Computed values

compound  space group  system  theory  diffusion barrier of aluminum vacancies along the easiest route [eV]
BaAl$_4$  I4/mmm  ion: Al, by: vacancy, directions: 1  r2SCAN (on a learned potential's structures, which DFT didn't relax again where its forces were small, with any size correction from that potential's own relaxations)  0.52